| Formula | Space group | Method | Lightness (L*) | CIELAB a* (+ red, − green) | Colour coordinate b* | C* value in CIELAB color space |
|---|---|---|---|---|---|---|
| tetragonal Nb5Pt4Zn | P4/mmm, tetragonal | r²SCAN | 82 | 1 | 5 | 5 |
| orthorhombic Sr4RhCu3 | Pmm2, orthorhombic | r²SCAN | 76 | 0.00 | 4 | 4 |
| Li2AgAl2 | R-3m | r²SCAN | 80 | -2 | 1 | 2 |
| Co2RuIr2 | P-3m1 | r²SCAN | 88 | 0.00 | 1 | 1 |
| LaYIrGa | Amm2 | r²SCAN | 77 | 1 | 1 | 2 |
| monoclinic Sr2Pt2In | C2/c, monoclinic | r²SCAN | 78 | 0.00 | 4 | 4 |
| hexagonal Sc3NiAl3Ge2 | P-62m, hexagonal | r²SCAN | 76 | 2 | 0.00 | 2 |
| hexagonal ordered LaTe0.25S0.75 | P63/mmc, hexagonal | r2SCAN+rVV10 | 54 | 35 | 5 | 36 |
| ScHf2AgN | P4/mmm | r²SCAN | 74 | 1 | -3 | 4 |
| tetragonal Sc2Pd9In | P4/mmm, tetragonal | r²SCAN | 82 | -3 | -6 | 7 |
| monoclinic PdAuSn4 | P21/c, monoclinic | r²SCAN | 87 | 0.00 | 1 | 1 |
| orthorhombic Ag6AuGe | Amm2, orthorhombic | r²SCAN | 89 | 0.00 | 3 | 3 |
| CaSn7 | Fm-3m | r²SCAN | 94 | 0.00 | 0.00 | 0.00 |
| hexagonal ScZnSi | P63/mmc, hexagonal | r²SCAN | 76 | 0.00 | 1 | 2 |
| rhombohedral CaMg2Zn2In2 | R-3m, rhombohedral | r²SCAN | 83 | 0.00 | -1 | 1 |
| hexagonal Sc3AsTe3 | P63/m, hexagonal | r2SCAN+rVV10 | 68 | -4 | 1 | 4 |
| monoclinic Pt5Ge | C2/m, monoclinic | r²SCAN | 84 | 0.00 | 6 | 6 |
| tetragonal Ni12GaSb3 | P4/mmm, tetragonal | r²SCAN | 83 | 1 | 11 | 11 |
| rhombohedral Ta2CTe2 | R-3m, rhombohedral | r2SCAN+rVV10 | 67 | 9 | -10 | 13 |
| tetragonal CaRhPdAs2 | I-4m2, tetragonal | r²SCAN | 73 | 2 | 5 | 5 |
| hexagonal V4IrGaC2 | P-6m2, hexagonal | r²SCAN | 82 | 1 | 4 | 4 |
| tetragonal Ca2Zn4SnGe3 | P-4m2, tetragonal | r²SCAN | 76 | 1 | -6 | 6 |
| BaSrPtAg | F-43m | r²SCAN | 75 | 2 | -1 | 3 |
| orthorhombic YSc3P4 | Cmmm, orthorhombic | r²SCAN | 69 | 1 | 1 | 2 |
| rhombohedral Ti2V3Ni | R-3m, rhombohedral | r²SCAN | 82 | 1 | 6 | 6 |
| tetragonal Sr2YPd4Ge3 | P-4m2, tetragonal | r²SCAN | 76 | 1 | 7 | 7 |
| CuAu12Zn3 | P4/mmm | r²SCAN | 81 | 22 | 9 | 24 |
| hexagonal Sc4PbC2S | P-6m2, hexagonal | r²SCAN | 73 | 1 | 7 | 7 |
| monoclinic Ag2Au2Ge | C2/m, monoclinic | r²SCAN | 85 | 2 | 2 | 3 |
| orthorhombic YCo3Si2 | Imma, orthorhombic | r²SCAN | 75 | 3 | 5 | 6 |
| Mg2PdPt6 | P42/mnm | r²SCAN | 85 | 0.00 | 2 | 2 |
| hexagonal YbIn2 | P63/mmc, hexagonal | r²SCAN | 85 | -2 | 4 | 4 |